Relaxed structures from a DFT study of these cases:
- interstitial O in Al2La (Fd-3m)
- interstitial O next to a vacancy of La in Al2La (Fd-3m)
- interstitial O next to a vacancy of Al in Al2La (Fd-3m)

They can include metastable forms and reference structures, such as a clean host or a free molecule. Learned potentials proposed many of the starting structures, and made any amorphous part.

A periodic cell (Al127La64O), relaxed in r2SCAN:
192
Lattice="0 -16.2707 0 -16.2707 0 0 0 0 -16.2707" pbc="T T T"
La -12.195 -12.198 -16.259
La -16.269 -0.002 -16.269
Al -11.19 -15.251 -15.25
Al -3.053 -15.255 -15.252
Al -9.147 -13.233 -15.26
Al -1.022 -13.217 -15.254
Al -15.253 -11.194 -15.253
Al -7.116 -11.191 -15.265
Al -13.233 -9.156 -15.268
Al -5.076 -9.157 -15.273
Al -11.187 -7.122 -15.264
Al -3.045 -7.12 -15.258
Al -9.142 -5.088 -15.259
Al -1.016 -5.085 -15.252
Al -7.116 -3.049 -15.256
Al -13.212 -1.025 -15.253
Al -5.085 -1.016 -15.253
Al -15.25 -3.055 -15.25
La -14.276 -14.279 -14.276
La -10.171 -10.186 -14.303
La -6.077 -6.087 -14.26
La -6.105 -14.237 -14.235
La -2.04 -10.172 -14.235
La -14.236 -6.104 -14.236
La -10.168 -2.038 -14.233
La -2.032 -2.033 -14.239
Al -7.104 -9.145 -13.276
Al -9.098 -7.109 -13.285
Al -9.153 -15.252 -13.225
Al -1.022 -15.256 -13.213
Al -11.231 -13.228 -13.239
Al -3.051 -13.219 -13.22
Al -13.236 -11.227 -13.236
Al -5.086 -11.198 -13.232
Al -15.268 -9.156 -13.233
Al -1.023 -7.12 -13.22
Al -11.186 -5.103 -13.22
Al -3.045 -5.083 -13.218
Al -13.213 -3.052 -13.213
Al -5.083 -3.046 -13.221
Al -15.253 -1.025 -13.212
Al -7.121 -1.014 -13.22
La -12.197 -16.254 -12.197
La -4.068 -16.269 -12.203
La -16.259 -12.198 -12.195
La -8.115 -12.211 -12.221
La -12.216 -8.141 -12.216
La -4.085 -8.142 -12.21
La -8.138 -4.058 -12.205
La -0.001 -4.067 -12.201
Al -15.25 -15.251 -11.19
Al -7.125 -15.248 -11.184
Al -13.239 -13.228 -11.231
Al -5.093 -13.222 -11.188
Al -3.055 -11.187 -11.188
Al -8.963 -9.156 -11.192
Al -1.026 -9.148 -11.187
Al -15.264 -7.122 -11.187
Al -7.116 -7.114 -11.189
Al -13.22 -5.103 -11.186
Al -5.083 -5.076 -11.189
Al -11.181 -3.051 -11.181
Al -3.05 -3.048 -11.187
Al -9.154 -0.999 -11.18
Al -1.018 -1.018 -11.184
O -10.587 -8.612 -10.587
La -10.178 -14.214 -10.178
La -2.04 -14.237 -10.17
La -14.303 -10.186 -10.171
La -6.12 -10.179 -10.166
La -10.155 -6.098 -10.155
La -2.04 -6.099 -10.172
La -14.233 -2.038 -10.168
La -6.1 -2.031 -10.169
Al -13.225 -15.252 -9.153
Al -3.061 -9.157 -9.161
Al -5.068 -7.112 -9.162
Al -7.118 -5.07 -9.162
Al -9.151 -3.036 -9.151
Al -11.18 -0.999 -9.154
Al -3.051 -1.018 -9.151
Al -5.086 -15.252 -9.149
Al -15.26 -13.233 -9.147
Al -7.117 -13.223 -9.139
Al -1.02 -11.188 -9.149
Al -9.099 -11.147 -9.099
Al -13.285 -7.109 -9.098
Al -15.259 -5.088 -9.142
Al -1.021 -3.048 -9.15
Al -11.192 -9.156 -8.963
La -8.136 -16.264 -8.136
La -12.221 -12.211 -8.115
La -4.06 -12.206 -8.137
La -0.024 -8.14 -8.129
La -12.205 -4.058 -8.138
La -4.069 -4.065 -8.134
La -0.005 -0.007 -8.134
La -8.042 -8.08 -8.042
Al -3.05 -15.257 -7.117
Al -11.184 -15.248 -7.125
Al -9.139 -13.223 -7.117
Al -1.019 -13.227 -7.118
Al -15.265 -11.191 -7.116
Al -7.104 -11.193 -7.104
Al -5.07 -9.16 -7.111
Al -13.276 -9.145 -7.104
Al -11.189 -7.114 -7.116
Al -3.053 -7.117 -7.116
Al -9.162 -5.07 -7.118
Al -1.023 -5.084 -7.117
Al -15.256 -3.049 -7.116
Al -7.12 -3.042 -7.12
Al -13.22 -1.014 -7.121
Al -5.084 -1.017 -7.118
La -14.235 -14.237 -6.105
La -6.091 -14.244 -6.091
La -10.166 -10.179 -6.12
La -2.041 -10.171 -6.097
La -14.26 -6.087 -6.077
La -6.1 -6.098 -6.1
La -10.169 -2.031 -6.1
La -2.036 -2.035 -6.097
Al -9.149 -15.252 -5.086
Al -1.015 -15.256 -5.084
Al -11.188 -13.222 -5.093
Al -3.049 -13.225 -5.083
Al -13.232 -11.198 -5.086
Al -5.08 -11.192 -5.08
Al -15.273 -9.157 -5.076
Al -7.111 -9.16 -5.07
Al -9.162 -7.112 -5.068
Al -1.025 -7.118 -5.08
Al -11.189 -5.076 -5.083
Al -3.055 -5.085 -5.085
Al -5.086 -3.05 -5.086
Al -13.221 -3.046 -5.083
Al -15.253 -1.016 -5.085
Al -7.118 -1.017 -5.084
La -12.203 -16.269 -4.068
La -8.137 -12.206 -4.06
La -0.008 -12.211 -4.061
La -12.21 -8.142 -4.085
La -4.065 -8.135 -4.065
La -8.134 -4.065 -4.069
La -0.001 -4.068 -4.066
La -4.063 -0.003 -4.063
Al -15.252 -15.255 -3.053
Al -13.22 -13.219 -3.051
Al -11.188 -11.187 -3.055
Al -9.161 -9.157 -3.061
Al -7.116 -7.117 -3.053
Al -5.085 -5.085 -3.055
Al -9.151 -1.018 -3.051
Al -7.117 -15.257 -3.05
Al -5.083 -13.225 -3.049
Al -3.049 -11.188 -3.049
Al -1.018 -9.153 -3.047
Al -15.258 -7.12 -3.045
Al -13.218 -5.083 -3.045
Al -3.05 -3.052 -3.05
Al -11.187 -3.048 -3.05
Al -1.014 -1.018 -3.048
La -10.17 -14.237 -2.04
La -2.033 -14.243 -2.033
La -14.235 -10.172 -2.04
La -6.097 -10.171 -2.041
La -10.172 -6.099 -2.04
La -2.033 -6.099 -2.033
La -14.239 -2.033 -2.032
La -6.097 -2.035 -2.036
Al -13.213 -15.256 -1.022
Al -5.084 -15.256 -1.015
Al -15.254 -13.217 -1.022
Al -7.118 -13.227 -1.019
Al -9.149 -11.188 -1.02
Al -1.016 -11.187 -1.016
Al -3.047 -9.153 -1.018
Al -11.187 -9.148 -1.026
Al -13.22 -7.12 -1.023
Al -5.08 -7.118 -1.025
Al -15.252 -5.085 -1.016
Al -7.117 -5.084 -1.023
Al -1.014 -3.051 -1.014
Al -9.15 -3.048 -1.021
Al -11.184 -1.018 -1.018
Al -3.048 -1.018 -1.014
La -4.061 -12.211 -0.008
La -8.129 -8.14 -0.024
La -0.003 -8.134 -0.003
La -12.201 -4.067 -0.001
La -4.066 -4.068 -0.001
La -8.134 -0.007 -0.005
